{"compound": "O-back-bonded Si dangling bond (two Si neighbours plus one O) near SiO2 on Si(001), model 3", "system": "0.7 Å into the Si from interface 2, total charge 0, reaction: Si-H + H′2 → Si-H′ + HH′", "method": "r2SCAN", "remark": "one path at one site in one model; the same calculation in HSE06 missed its lab check", "IS energy vs. isolated neutral passivated site + H2(g) [eV]": 0.73, "energy of the transition state with respect to a lone neutral passivated site and a free H2 molecule [eV]": 2.20}